Calculated properties

C14 YMg2 (space group P63/mmc), (10-10) surface / r2SCAN / work function 3.38 eV
CdZn2Se3 (space group Cc, No. 9), indium atom occupying a zinc lattice site (InZn) / the study of a defect (r2SCAN+rVV10, against HSE06's band edges) / defect's formation energy in mid-gap, under the growth that favours it -0.13 eV / defect's formation energy in mid-gap on its cheapest site, under the growth that favours it -0.13 eV
Sr4Mg3CdCo4(PO4)8 (space group P1) / r2SCAN+U / shear modulus 46 GPa / Young's modulus 118 GPa
L12 trinickel aluminide / r2SCAN / volume 11.0 Å³/atom